DFT results

[r2SCAN+rVV10] unsupported 10-cation-layer (011) slab cleaved from ferroelectric o-ZrO₂ (Pca21), polar axis ∥ c, adsorbate-free (remark: this method missed its lab check; it may have no barrier to the lower form; only metastable): relaxation of the metal-layer spacing d_7,8 compared with the bulk crystal (first layer on the positive side of the polarization) = -6.2 %, relaxation of the metal-layer spacing d_8,9 compared with the bulk crystal (first layer on the positive side of the polarization) = 11.7 %, relaxation of the metal-layer spacing d_9,10 compared with the bulk crystal (first layer on the positive side of the polarization) = -17.1 %